crystal, symmetry, method, average volume per atom [Å^3/atom]
YInF6, R-3, r2SCAN, 17.3